First-principles data

Compound  Space group  System  Functional  Result
ordered GaP0.6Sb0.4  R3m  +1.6% uniaxial strain along [11-20]  DFT-PBEsol  strain energy per atom 1.758 meV atom⁻¹; applied uniaxial stress (σ > 0 for tension) 1.464 GPa
ordered Ga0.5Al1.5PBi  R3m  +1.5% biaxial strain in the (0001) plane, other dimensions held  PBEsol+D3(BJ)  strain energy per atom 4.381 meV atom⁻¹; average in-plane stress (σxx + σyy)/2 (tensile > 0) 1.833 GPa
ZnTe  -  +1.5% biaxial strain in the (111) plane  MS2  strain energy per atom 3.854 meV atom⁻¹; average in-plane stress (σxx + σyy)/2 (tensile > 0) 1.521 GPa
Cd4HgS4Te  Imm2  +2% biaxial strain in the (001) plane, other dimensions held  DFT-PBEsol  strain energy per atom 7.637 meV atom⁻¹; average in-plane stress (σxx + σyy)/2 (tensile > 0) 2.207 GPa
ordered Si0.5Ge0.125Sn0.375  P2  +2.4% uniaxial strain along [001]  GFN1-xTB (tight binding)  strain energy per atom 2.649 meV atom⁻¹; applied uniaxial stress (σ > 0 for tension) 1.475 GPa
Cu2HgZrSe2Te2  Fmm2  +1% biaxial strain in the (100) plane  DFT-PBEsol  strain energy per atom 1.327 meV atom⁻¹; average in-plane stress (σxx + σyy)/2 (tensile > 0) 0.808 GPa
ordered Rb0.75K0.25I  Cmmm  -2% biaxial strain in the (001) plane  DFT-r2SCAN  strain energy per atom 2.586 meV atom⁻¹; average in-plane stress (σxx + σyy)/2 (tensile > 0) -0.439 GPa
ordered Mg0.8Zn0.2O  I4/m  +1.5% biaxial strain in the (100) plane, other dimensions held  DFT-r2SCAN  strain energy per atom 5.030 meV atom⁻¹; average in-plane stress (σxx + σyy)/2 (tensile > 0) 5.824 GPa